Calculated properties

tetragonal S2Si, +0.8% biaxial strain in the (001) plane
functional: HSE06@PBE
theoretical smallest direct gap: 4.459 eV

BaO6SrTi2 (space group #38), -1.2% biaxial strain in the (001) plane
functional: DFT-r2SCAN
volume: 12 Å³ per atom

Hf2N3Zr2 (space group #160), -1.5% biaxial strain in the (10-10) plane
functional: PET-OMAD-S (machine-learned potential)
energy relative to the unstrained cell: 7.111 meV/atom
mean in-plane stress, positive in tension: -5.999 GPa

h-BN (space group #194), -1% biaxial strain in the (0001) plane
functional: DFT (LDA)
theoretical band gap: 3.4 eV
experiment: unstrained BN (hexagonal, P63/mmc): band gap 5.95 eV (single crystal, direct)

Al2Ga3InN6 (space group #8), +2.25% shear strain between [100] and [010]
functional: DFT-PBE
energy relative to the unstrained cell: 1.808 meV/atom
shear stress: 2.147 GPa

BiGaO3 (space group #194)
functional: SevenNet-0 (machine-learned potential)
shear modulus (Hill average): 42.21 GPa
Young's modulus (Hill average): 115.3 GPa
elastic constant C11: 165.9 GPa
elastic constant C12: 115.1 GPa
elastic constant C13: 134.0 GPa
elastic constant C33: 216.3 GPa

Cu2KSe4V (space group #40), -2% biaxial strain in the (100) plane
functional: DFT-PBE
mean electron mass: 2.63 electron masses

Zn3InScO6 (space group R3m)
functional: SevenNet-0 (machine-learned potential)
lowest optical phonon at the zone centre (negative if imaginary): 52.50 cm⁻¹

CdGe2N4Sn (space group #8)
functional: MACE-MPA-0+D3(BJ) (machine-learned potential)
remark: without LO-TO splitting
top optical phonon: 767 cm⁻¹

Al4MgO8Zn (space group #216)
functional: rigid-ion Morse (force field)
bulk modulus: 219 GPa

Fe2Co5Pt3 (space group P3m1)
functional: DFT-PBEsol
density: 13.37 g/cm³
mean distance to the nearest neighbour: 2.485 Å
lattice constant a: 2.614 Å
lattice constant c: 20.81 Å
mean distance from the Pt site to its 12 nearest neighbours: 2.711 Å

HfN5Nb2TaZr (space group #44), +1.2% shear strain between [001] and [100]
functional: DFT-r2SCAN
mean distance to the nearest neighbour: 2.198 Å
shortest distance from N to its first shell of neighbours: 2.167 Å
longest distance from N to its first shell of neighbours: 2.340 Å

Mn2SeTe (space group R3m)
functional: MACE-MPA-0 (machine-learned potential)
remark: not the ground state
shear modulus (Hill average): 14.08 GPa
Young's modulus (Hill average): 37.61 GPa
elastic constant C11: 60.10 GPa
elastic constant C12: 27.85 GPa
elastic constant C13: 25.34 GPa
elastic constant C33: 65.76 GPa

As3Ga3In4Sb4 (space group #8), at 4.5 GPa
functional: PET-OMat-S (machine-learned potential)
volume: 28 Å³ per atom

Hf3O8Zr (space group #1), +0.75% biaxial strain in the (001) plane
functional: DFT-r2SCAN
hole mass (harmonic mean over directions): 1.833 m_e
energy relative to the unstrained cell: 1.647 meV/atom
mean in-plane stress, positive in tension: 3.500 GPa

O6SnSr2Ti (space group #87)
functional: DFT-PBEsol
volume: 12 Å³ per atom

Ag3Cu3Sn2 (space group #99), at 2.5 GPa
functional: RPBE
density of states within about 0.2 eV of the Fermi level: 0.295 states/eV per atom

SSn (space group #62)
functional: DFT-PBEsol
lowest optical phonon at the zone centre (negative if imaginary): 39.54 cm⁻¹

Li2TaNbO6 (space group Fm-3m), at 2.5 GPa
functional: HSE06@PBE
theoretical smallest direct gap: 3.905 eV

Si4Ti3V (space group #47)
functional: DFT-PBE
remark: doubtful: it includes the strain energy of another functional's geometry
energy of formation: -0.5 eV per atom

Ti3Mo3C4Si2 (space group P-3m1)
functional: DFT-PBE
lattice constant a: 3.066 Å
lattice constant c: 17.61 Å
density: 6.203 g/cm³
mean distance to the nearest neighbour: 2.208 Å

GeSi7Ta2V2 (space group #44)
functional: PET-OMat-S (machine-learned potential)
remark: without LO-TO splitting
top optical phonon: 347 cm⁻¹

RbAgO (space group I4/mmm), -0.5% biaxial strain in the (001) plane
functional: DFT-PBE
remark: doubtful
hole mass (harmonic mean over directions): 3.613 m_e

As2FeMg2O8 (space group #14)
functional: DFT-r2SCAN
largest spin moment on one atom: 3.680 μB

BaHfZn2 (space group #123), +2% uniaxial strain along [110]
functional: SevenNet-l3i5 (machine-learned potential)
remark: doubtful: it relaxed to a cell whose proportions differ from the given one's by over 8%
energy relative to the unstrained cell: 2.487 meV/atom
uniaxial stress, positive in tension: 1.603 GPa

SSeZr (space group #156), +2.4% uniaxial strain along [11-20]
functional: GFN1-xTB (tight binding)
remark: doubtful: it relaxed to a cell whose proportions differ from the given one's by over 8%
volume: 23 Å³ per atom

BaO6SnTi2 (space group #225)
functional: PBE+U
theoretical band gap: 1.9 eV

1T-TiTe2 (space group P-3m1)
functional: rev-vdW-DF2
lowest optical phonon at the zone centre (negative if imaginary): 98.94 cm⁻¹

BaHf2O6Sr (space group #123), +2% uniaxial strain along [001]
functional: AM05
remark: doubtful
hole mass (harmonic mean over directions): 1.226 m_e

Ti2WCN2 (space group P3m1)
functional: PET-OMAD-S (machine-learned potential)
elastic constant C44: 177.8 GPa
Poisson's ratio (Hill average): 0.277
longitudinal speed of sound in a polycrystal: 7.134 km/s
transverse speed of sound in a polycrystal: 3.965 km/s
elastic Debye temperature: 616.9 K

Zn2SeTe (space group P-4m2), +2% uniaxial strain along [110]
functional: DFT-PBE
energy relative to the unstrained cell: 1.345 meV/atom
uniaxial stress, positive in tension: 0.901 GPa

AuInP2 (space group #115), on the lattice of InGaP2
functional: DFT-PBE
mean distance to the nearest neighbour: 2.447 Å
mean distance from the Au site to its 4 nearest neighbours: 2.409 Å